Computed values

Calculations on N6Ti2Zn3Zr (#33) with r2SCANh yield an optical dielectric constant of 6.60, a lowest zone-centre optical mode frequency of 58 1/cm and a highest zone-centre vibrational frequency including the LO shift of 816 1/cm. Calculations on (NO)2(B2F7)(BF4) (C2) with r2SCAN+rVV10 yield an average volume per atom of 13.0 Å3/atom. Calculations on Ga3O6Sc (#146) (carriers: electrons) with PBEsol, with HSE06's band energies yield an acoustic phonon contribution to electron resistivity (to the nearest 5%) of 5 % and a conduction-band density-of-states mass from the HSE06 band structure of 0.33 m_0. With r²SCAN, we obtain for the (111) surface of ZnCo2O4 (Fd-3m) (no spin) a surface energy γ of 2.33 J/m².